First-principles data

We ran r2SCAN+rVV10 on the reaction O-H* + MoOCl4 → O-MoCl4(OH)* on amorphous Ta2O5 with 4.7 OH per nm² (1.27 nm² cell) (remark: not checked against measurements; one patch of a glass that a learned potential made; the slab has a lower form) and found that its reaction energy (from the separated reactants to the adsorbed products) is -0.97 eV.

We ran r2SCAN on HSE06 geometries on the C-vacancy pair (C_{O}–v_{O}) in HfZrO4 in Pc, #7 (polar orthorhombic phase, Hf and Zr in alternate (001) planes, charge +3, spin 1/2, on the O site with 1 Hf and 2 Zr at a mean 2.11 Å and the O site with 2 Hf and 1 Zr at a mean 2.11 Å, about C1 symmetry, nucleus: Zr with 6 O at 2.04 to 2.28 Å and 1 C at 2.27 Å, 2.27 Å from the atom with the most spin) (remark: the isotropic part is numerically unsure by about 3 MHz; the isotropic part lacks core polarization; in a test radical the isotropic part was over 25% off the all-electron value) and found that its isotropic ⁹¹Zr hyperfine coupling a is 7.14 MHz.

We ran optB88-vdW//rev-vdW-DF2 on the formation of adsorbed 1,5-cyclooctadiene and H* from cyclo[CH2CH2CH2CHCH2CH2CHCH]* on Ir(211) (cod: 1,5-cyclooctadiene) (remark: the same calculation in rev-vdW-DF2 missed its lab check) and found that its activation barrier from the adsorbed reactant is 0.27 eV.

We ran scalar-relativistic PBE0 on an isolated pair of neutral C and Sb atoms (lowest electronic state found, relative to the separate atoms) (remark: not checked against measurements) and found that its interaction energy (1.8 Å apart) is -3.274 eV.

We ran scalar-relativistic PBE0 on a single gas-phase pair of neutral Br and La atoms (most stable electronic state found, E = 0 for the dissociated atoms) (remark: not checked against measurements) and found that its interaction energy (2.2 Å apart) is -2.640 eV and its interaction energy (2.4 Å apart) is -4.127 eV.

When a surface Al atom (bonded to F and 3 O, and to N of the adsorbate; 1.5 Å below the adsorbate-free surface's top heavy atom) beside intact adsorbed SiMe3(NMe2) on amorphous Al2O3 bearing 7.2 fluorine atoms per square nanometer (adsorbed at a surface density of 0.90 × 10¹⁴ per cm²) is calculated with PBEsol ΔSCF on r2SCAN+rVV10 geometries (remark: its lab check passed, but had no case like this; one small patch, and a learned potential made the glass; the surface is metastable, as it has a lower form; its calibration, in a metal, may not carry over; a bond of the surface opens), the core-level Al 2p3/2 binding energy (from the vacuum level of the adsorbate-free surface, calibrated to one measured line) is 81.39 eV.

We ran ωB97M-V//ωB97X-D3(BJ) on gaseous CH3CH2CH2CH2O (remark: not checked against measurements) and found that its adiabatic ionization energy (the cation is rearranged) is 6.03 eV.

We ran HSE06 ΔSCF on r2SCAN geometries on an O atom (neighbours In at 2.10 Å (which has 5 O), Zn at 2.14 Å (4 O), In at 2.16 Å (5 O), In at 2.20 Å (6 O); 2.87 Å from the defect) at an O vacancy holding one H (charge +1; as H on metal; the missing O was bonded to 2 In and 2 Zn; nearest metals In at 2.1 Å, Zn at 2.2 Å, In at 2.5 Å, Zn at 2.7 Å and Zn at 2.7 Å) in amorphous oxide of In and Zn in the atomic ratio 1:3 (remark: not checked against measurements; a learned potential made the glass; without the cell's charged background, about 0.2 eV higher per unit of positive charge) and found that its core-level O 1s binding-energy shift (relative to its element's mean in the defect-free film) is 0.21 eV.

When a free-standing (011) film of 6 cation layers cut from polar orthorhombic (Pca21) ZrO2 (polar axis c, with 3 H2O taken up on each face and 1 × (H⁺ taken off on the positive face and H⁺ added on the negative face) per 38 Å² cell) is calculated with HSE06 on r2SCAN+rVV10 geometries (remark: not checked against measurements; rough, as the bare film leaves this phase), the energy change from the bare film (per cell, taking up H2O, negative if favorable) is -5.471 eV.

We ran ωB97X-D3(BJ) on the complex of RhI(CO)2 with SiH2ClI formed when RhCl(CO)2 and SiH2I2 exchange ligands in the gas phase (calculated as a singlet) and found that its entropy at 298 K and 1 bar relative to the separated reactants is -183.2 J/(mol K), its Rh-I distance (additional bond between the two reactants) is 2.59 Å, its Rh-I Mayer bond order (additional bond between the two reactants) is 0.92, its Rh-Si distance (additional bond between the two reactants) is 2.33 Å, its Rh-Si Mayer bond order (additional bond between the two reactants) is 0.80 and its total Hirshfeld charge on the first reactant's atoms is 0.22 e.

When Pt2Si in I4/mmm, #139 (0.2 atomic percent excess platinum) is calculated with RPBE + dilute-defect thermodynamics (remark: the same calculation in r2SCAN missed its lab check on diffusion in compounds; a lower path may exist), the effective activation energy at 300 °C of diffusion by the Si vacancy, formation plus migration (in the basal plane) is 2.71 eV, the effective activation energy at 300 °C of diffusion by the Pt antisite-vacancy pair, formation plus migration (in the basal plane) is 3.30 eV and the effective activation energy at 300 °C of diffusion by the Si antisite-vacancy pair, formation plus migration (in the basal plane) is 6.04 eV.

When an isolated pair of neutral He and Mo atoms (lowest electronic state found) is calculated with scalar-relativistic r2SCAN, the energy of the next electron configuration found above the lowest (0.3 Å apart) is 0.66 eV, the energy of the next electron configuration found above the lowest (0.35 Å apart) is 0.50 eV, the energy of the next electron configuration found above the lowest (0.4 Å apart) is 0.17 eV, the energy of the next electron configuration found above the lowest (0.45 Å apart) is 0.09 eV, the energy of the next electron configuration found above the lowest (0.5 Å apart) is 0.27 eV and the energy of the next electron configuration found above the lowest (0.6 Å apart) is 0.41 eV.